DFT results

[DFT-r2SCAN] ScY₃O₆ (R3, no. 146): ΔEf = -3.81 eV/atom
[DFT-PBE] ThMn12-type Fe₁₂Y (I4/mmm, no. 139): ΔEf = 0.00 eV/atom
[r2SCAN+rVV10] SnCdAg₂Se₄ (Pmn2₁, no. 31), ISPIN = 1: ΔEf = -0.39 eV/atom; vs observed: SnCdAg2Se4 (orthorhombic, Cmc21): formation enthalpy -300.8 kJ/mol (298 K, EMF)
[DFT-PBE] TlAlI4 (I-42m): ΔEf = -0.72 eV/atom
[DFT-r2SCAN] Li₅NaO₃ (Amm2, no. 38): ΔEf = -1.84 eV/atom
[r2SCAN+U+rVV10] NiCa₂O₂Cl₂ (I4/mmm, no. 139): ΔEf = -2.43 eV/atom
[r2SCAN+U+rVV10] K₂Mo₂O₅(C₂O₄)₂·2H₂O (P2₁/c, no. 14): ΔEf = -1.55 eV/atom
[r2SCAN+U] perovskite CoPrO₃ (Pnma, no. 62): ΔEf = -2.48 eV/atom
[DFT-PBE] HgAgSI (Pmma, no. 51): ΔEf = -0.23 eV/atom
[r2SCAN+rVV10] Li2EuIn2Ge2 (R-3m): ΔEf = -0.48 eV/atom
[r2SCAN+D4] C₅H₈O₄Se₂ (P1, no. 1): ΔEf = -0.38 eV/atom
[DFT-r2SCAN] K2LiLuSb2 (P-4m2): ΔEf = -0.87 eV/atom
[r2SCAN+U] V₅MnO₆ (Pmm2, no. 25): ΔEf = -2.10 eV/atom
[HSEsol] NaCs₂P₇ (P1, no. 1): ΔEf = -0.39 eV/atom
[DFT-PBE] NiSc₆SbTe (P6̄, no. 174): ΔEf = -0.66 eV/atom
[DFT-r2SCAN] Mn₂Li₂OSe₂ (I4/mmm, no. 139): ΔEf = -1.36 eV/atom